Computed values

| Formula | Space group | Theory | Result |
|---|---|---|---|
| KCuThSeS2 | Cmcm | r²SCAN+rVV10 | mean atoms-in-molecules (AIM) basin volume for K 21.3 Å³; mean atoms-in-molecules (AIM) basin volume for Cu 14.2 Å³; mean atoms-in-molecules (AIM) basin volume for Th 20.8 Å³; mean atoms-in-molecules (AIM) basin volume for Se 32.8 Å³; mean atoms-in-molecules (AIM) basin volume for S 32.9 Å³ |
| CrSbTe3 | Pnma | r²SCAN+rVV10 | mean atoms-in-molecules (AIM) basin volume for Cr 12.5 Å³; mean atoms-in-molecules (AIM) basin volume for Sb 27.6 Å³; mean atoms-in-molecules (AIM) basin volume for Te 35.4 Å³ |